Bi2SbTe3 (space group P-3m1), Bi 4f core level, reference: bismuth, in space group 166 | r2SCAN meta-GGA | Fermi-level-referenced binding energy (BE): 158.10 eV | core-level shift (CLS): 1.10 eV | initial-state contribution to the binding energy shift: 1.08 eV | final-state part of the XPS binding energy shift: 0.02 eV
Ti<sub>8</sub>ON<sub>7</sub> (space group Fm-3m), Ti 2p, reference: titanium, in space group 194 | r2SCAN meta-GGA | Fermi-level-referenced binding energy (BE): 454.75 eV | core-level shift (CLS): 0.95 eV | initial-state contribution to the binding energy shift: 1.03 eV | final-state part of the XPS binding energy shift: -0.08 eV
tetragonal Mn2B (space group I4/mcm), Mn 2p core level, reference: ferromagnetic MnP, in space group 62 | r2SCAN meta-GGA | Fermi-level-referenced binding energy (BE): 638.68 eV | core-level shift (CLS): -0.02 eV | initial-state contribution to the binding energy shift: -0.07 eV | final-state part of the XPS binding energy shift: 0.05 eV
VO<sub>2</sub>(B) (space group C2/m), O 1s | r²SCAN+U | Fermi-level-referenced binding energy (BE): 529.19 eV
YCo<sub>2</sub>Sn<sub>2</sub> (space group P2<sub>1</sub>/m), Sn 3d, reference: white tin, in space group 141 | r2SCAN meta-GGA | Fermi-level-referenced binding energy (BE): 484.52 eV | core-level shift (CLS): -0.38 eV | initial-state contribution to the binding energy shift: -0.53 eV | final-state part of the XPS binding energy shift: 0.14 eV
epsilon-Ti2N (space group P42/mnm), N 1s core level, reference: TiN, in space group 225 | r2SCAN meta-GGA | Fermi-level-referenced binding energy (BE): 397.08 eV | core-level shift (CLS): -0.09 eV | initial-state contribution to the binding energy shift: -0.20 eV | final-state part of the XPS binding energy shift: 0.11 eV
1T'-MoTe<sub>2</sub>, Mo 3d, reference: molybdenum, in space group 229 | r2SCAN meta-GGA | Fermi-level-referenced binding energy (BE): 227.80 eV | core-level shift (CLS): -0.10 eV | initial-state contribution to the binding energy shift: 0.06 eV | final-state part of the XPS binding energy shift: -0.16 eV
CoNiSi<sub>4</sub> (space group P4/mmm), Co 2p3/2 | HSE06 hybrid DFT (remark: The crystal has few states at the Fermi level, so the lifted electron may raise that level in the supercell, and the energy with it. In r2SCAN such crystals' lines lay up to 0.8 eV above those with the electron taken out) | Fermi-level-referenced binding energy (BE): 777.06 eV